amorphous 2:3:1 indium-gallium-zinc oxide, Ga atom (bonded to 5 O; 3.40 Å from the defect) at an O vacancy (charge +2; the missing O was bonded to 2 In, 1 Ga and 1 Zn; nearest metals In at 2.3 Å, Zn at 2.3 Å, In at 2.9 Å, Ga at 2.9 Å and Ga at 3.4 Å); r²SCAN (remark: not checked against measurements; a learned potential made the glass; without the cell's charged background, about 0.2 eV higher per unit of positive charge; with the core hole its sign may differ); initial-state chemical shift of the Ga 1s binding energy from its mean in the defect-free film: -0.26 eV; initial-state chemical shift of the Ga 1s XPS binding energy from the same atom's defect-free value: 0.36 eV
a-In-Ga-O (cation ratio In:Ga = 1:2), Ga atom (bonded to 4 O; 2.79 Å from the defect) at an O vacancy holding two H (charge +2; as one H on metal and a hydroxyl; the missing O was bonded to 3 Ga; nearest metals Ga at 2.0 Å, Ga at 2.1 Å, Ga at 2.3 Å, Ga at 2.8 Å and Ga at 3.1 Å); r²SCAN (remark: not checked against measurements; a learned potential made the glass; without the cell's charged background, about 0.2 eV higher per unit of positive charge; with the core hole its sign may differ); initial-state chemical shift of the Ga 1s binding energy from its mean in the defect-free film: -0.23 eV; initial-state chemical shift of the Ga 1s XPS binding energy from the same atom's defect-free value: 0.10 eV
amorphous Ga2O3, Ga atom (bonded to 5 O; 3.77 Å from the defect) at an O vacancy holding one H (charge +1; as H on metal; the missing O was bonded to 3 Ga; nearest metals Ga at 2.0 Å, Ga at 2.0 Å, Ga at 2.2 Å, Ga at 3.1 Å and Ga at 3.3 Å); r²SCAN (remark: not checked against measurements; a learned potential made the glass; without the cell's charged background, about 0.2 eV higher per unit of positive charge; with the core hole its sign may differ); initial-state chemical shift of the Ga 1s binding energy from its mean in the defect-free film: 0.41 eV; initial-state chemical shift of the Ga 1s XPS binding energy from the same atom's defect-free value: 0.04 eV
a-In-Ga-O (cation ratio In:Ga = 1:5), Ga atom (with a share of the trapped electrons; neighbours O at 1.89, 1.92 and 2.09 Å; nearest metal In at 2.66 Å; 2.71 Å from the defect) at interstitial H (charge -1; as a hydroxyl; nearest metals Ga at 2.5 Å, In at 2.7 Å, Ga at 2.7 Å, Ga at 2.9 Å and Ga at 2.9 Å); r²SCAN (remark: not checked against measurements; a learned potential made the glass; metals trap two of the electrons, and in HSE06 such forms are almost never as stable as charge +1; without the cell's charged background, about 0.2 eV higher per unit of positive charge; with the core hole its sign may differ); initial-state chemical shift of the Ga 1s binding energy from its mean in the defect-free film: 0.26 eV; initial-state chemical shift of the Ga 1s XPS binding energy from the same atom's defect-free value: 0.17 eV
a-In-Ga-O (cation ratio In:Ga = 1:1), Ga atom (bonded to 6 O; to 5 O without the defect; 2.32 Å from the defect) at interstitial H (charge -1; as a hydroxyl; nearest metals Ga at 2.3 Å, In at 2.6 Å, In at 2.7 Å, Ga at 2.7 Å and Ga at 2.7 Å); r²SCAN (remark: not checked against measurements; a learned potential made the glass; metals trap two of the electrons, and in HSE06 such forms are almost never as stable as charge +1; includes a lasting rearrangement of the glass; without the cell's charged background, about 0.2 eV higher per unit of positive charge; with the core hole its sign may differ); initial-state chemical shift of the Ga 1s binding energy from its mean in the defect-free film: -0.39 eV; initial-state chemical shift of the Ga 1s XPS binding energy from the same atom's defect-free value: -0.26 eV
a-Ga-Zn-O (cation ratio Ga:Zn = 5:1), Ga atom (bonded to 4 O; 3.96 Å from the defect) at interstitial H (charge -1; as H on metal; nearest metals Ga at 1.7 Å, Zn at 1.7 Å, Ga at 3.0 Å, Ga at 3.1 Å and Ga at 3.2 Å); r²SCAN (remark: not checked against measurements; a learned potential made the glass; usually not the lowest form at this charge; includes a lasting rearrangement of the glass; without the cell's charged background, about 0.2 eV higher per unit of positive charge; with the core hole its sign may differ); initial-state chemical shift of the Ga 1s binding energy from its mean in the defect-free film: 0.05 eV; initial-state chemical shift of the Ga 1s XPS binding energy from the same atom's defect-free value: 0.03 eV
a-Ga-Zn-O (cation ratio Ga:Zn = 1:1), Ga atom (bonded to 5 O; 3.78 Å from the defect) at an O vacancy holding one H (charge +1; as H on metal; the missing O was bonded to 2 Ga and 1 Zn; nearest metals Ga at 1.8 Å, Ga at 2.7 Å, Zn at 3.0 Å, Zn at 3.5 Å and Ga at 3.6 Å); r²SCAN (remark: not checked against measurements; a learned potential made the glass; without the cell's charged background, about 0.2 eV higher per unit of positive charge; with the core hole its sign may differ); initial-state chemical shift of the Ga 1s binding energy from its mean in the defect-free film: 0.38 eV; initial-state chemical shift of the Ga 1s XPS binding energy from the same atom's defect-free value: 0.37 eV